crystal & space group & system & theory & remark & energy relative to the most stable terrace site [eV] \\
\hline
AlNi & Pm-3m, No. 221 & atomic nitrogen adsorbed on the (110) surface, N at the step of the unreconstructed (5 4 -1) vicinal (step line [1-11], 10.5 Å terraces, 9.9 Å of step per N), neighbours 1 edge Al, 1 terrace Al, 1 foot Ni and 1 foot Al & RPBE on rescaled PBEsol geometries & not checked against measurements & -0.27 \\